a WS2 monolayer on a polar CuInP2S6 monolayer (2×2 on 1×1 cells, the polar layer strained to fit, the polar layer's dipole away from WS2, which lies on its side without the Cu) was studied in HSE06 on r²SCAN+rVV10 geometries (remark: not checked against measurements), where its valence band edge of WS2 relative to the vacuum below the polar layer equals -5.634 eV, its conduction band offset (WS2's edge minus the polar layer's) equals 1.008 eV and its conduction band edge of WS2 relative to the vacuum below the polar layer equals -3.305 eV.